DFT results

crystal	symmetry	method	result
CuHg₂GaSe₄	I4̄2m, No. 121	HSE06	V/N 25.6 Å^3/atom
RuSi	Pnma, No. 62	PBEsol+DMFT	largest local d moment surviving at long times in the paramagnet 0.095 μB; largest instantaneous d-shell magnetic moment 1.437 μB; quasi-particle mass in units of the bare band mass 1.150